First-principles data

At the r²SCAN level, AlZrF7(10-2) (P21/c, no. 14) shows a surface energy σ of 0.82 J/m2.